Computed values

Calculations on Co on the Ni site (next to 2 Ag, 4 Cu, 4 Ni and 2 Sn) in Ni8AgCu4Sn3 (Pmmm, no. 47) (1-in-16 replacement) with r2SCAN yield a density of states within about 0.4 eV of the Fermi level of 0.507 states/eV per atom. With r2SCAN+D4, we obtain for Sr5MgIn4 (P4/mmm, no. 123) a calculated band gap of 0.00 eV. With PBEsol, we obtain for Sc substituting for Al (site 2 of 2) in D022 NbAl3 (I4/mmm) (1 in 27) a substitution energy of 1.12 eV. Calculations on Pt on the Ir site in Ir3Sn7 (Im-3m, no. 229) (1-in-12 replacement) with r2SCAN yield a lattice constant a of 9.452 Å, a mean distance from the doped site to its 9 nearest neighbours of 2.842 Å and a change in volume per atom of 0.709 %. With PET-OMAD-S (machine-learned potential), we obtain for Mo on the Hf site (site 1 of 3) in Hf5Zn (Cmmm, no. 65) (1-in-30 replacement) a substitution energy of 0.27 eV. Calculations on neutral Se on the Sn site in SnPt2S4Se2 (P3m1, no. 156) (36-atom simulation cell, with respect to the elemental phases) with r2SCAN+D3(BJ) yield a formation energy of 2.12 eV. Calculations on the (100) surface plane of FeCoPtNi (I-4m2, no. 119) (t_film = 7.3 Å) with r2SCAN+rVV10 yield a calculated band gap of 0.00 eV. Calculations on Au4Cu2Zn3 (C2/m, no. 12) with HSE06 yield a density of states within about 0.2 eV of the Fermi level of 0.232 states/eV per atom.